Simulation summary

compound; space group; case; functional; thermopower at 900 K for a doping level of 1e+18 cm⁻³ [μV/K]; thermopower at 900 K for a doping level of 1e+19 cm⁻³ [μV/K]; thermopower at 900 K for a doping level of 1e+20 cm⁻³ [μV/K]; thermopower at 900 K for a doping level of 1e+21 cm⁻³ [μV/K]
BaAl2Si3O4N4; Cmc21; electrons; r²SCAN + SOC; -571; -374; -188; -58